Calculated properties

| crystal | space group | theory | undoped conductivity over relaxation time (600 K) [×10¹⁸ per Ω m s] | undoped conductivity over relaxation time (900 K) [×10¹⁸ per Ω m s] |
|---|---|---|---|---|
| cubic ThOs4As12 | Im-3 | HSE06 with spin–orbit coupling | 0.016 | 0.24 |